First-principles data

RuZrTiN3 (P3m1) by PBE => calculated E_g 0.00 eV
orthorhombic Y2Se2HI (No. 25) by PBEsol (remark: doubtful: the gap is so narrow that the bands may be crossed or inverted) => calculated E_g 0.14 eV
rhombohedral ScBi2AlO6 (No. 146) by PBE => calculated E_g 3.11 eV
AuAlTe2 (P3m1) by PBEsol => calculated E_g 0.00 eV
orthorhombic ordered Ge0.25Si0.75O2 (No. 71), shear strain of +3% between the [010] and [001] directions by HSE06 => calculated E_g 5.45 eV
LaSiGeTaO8 (I-4m2), -0.75% biaxial strain in the (100) plane by HSE06@PBE => calculated E_g 5.03 eV
CdNiCl4 (C2/m), -2.4% uniaxial strain along [010] by LDA => calculated E_g 0.77 eV
rhombohedral RuIr3O8 (No. 148), under biaxial strain of -2.4% in the (0001) plane by PBE => calculated E_g 0.00 eV
MnNiAsBr (P3m1), at 4 GPa by PW91 => calculated E_g 0.00 eV
PdNi3Ge4 (Pm), at 6 GPa by r2SCAN => calculated E_g 0.00 eV
BiSb5Te9, nanosheet, uniaxial ΔL/L_0 = +2% along the in-plane direction orthogonal to a shortest lattice vector by HSE06@PBE => calculated E_g 0.95 eV
Pb2HfZrO6 (Fm-3m) by LDA => calculated E_g 2.31 eV